Calculated properties

Q: What does GGA-PBEsol give for Mg diffusion along the Σ11 symmetric tilt grain boundary of fcc Al with boundary plane (113) and tilt axis [1-10] (remark: the same calculation in r2SCAN missed its lab check)?
A: The ΔE for moving the solute from its most stable bulk Al site to the segregation site (negative = downhill) is -0.13 eV.